Calculated properties

## aluminium fluoride (P2₁3)
r2SCAN results
net magnetization: 0.0 μB per atom

## Er₂Al₃C₄ (P6₃/mmc)
r2SCAN results
average volume per atom: 13 Å3/atom

## LiLuO₂ (R3̄m)
r2SCAN results
density: 7.65 g/cm^3
energy above the convex hull of competing phases: 76 meV per atom
cohesive energy of the solid: 5.97 eV/atom

## Pb₂SnF₆ (Cmcm)
PBE results
average volume per atom: 19 Å3/atom